With r2SCAN, we obtain for ZnO (space group P63mc) with 1.39% H occupancy of the O sites (5.9×10²⁰ H atoms per cm³) (neutral dopants in a periodic supercell, undoped r2SCAN lattice parameters, without SOC) (remark: the same calculation in HSE06 missed its lab check) a cc component of the optical mass tensor for undoped host bands rigidly filled to the same electron density of 0.385 m_0 and a conductivity effective mass perpendicular to c (pristine host, rigid-band model, same electron density) of 0.401 m_0.
Calculations on anatase TiO2 (I41/amd) doped with F on 0.781% of the O sites (4.6×10²⁰ cm⁻³) (neutral dopants in a periodic supercell, undoped r2SCAN lattice parameters, without SOC) with TASK on r²SCAN geometries (remark: the same calculation in HSE06 missed its lab check) yield a cc component of the optical mass tensor for undoped host bands rigidly filled to the same electron density of 5.26 m_0 and a conductivity effective mass perpendicular to c (pristine host, rigid-band model, same electron density) of 0.570 m_0.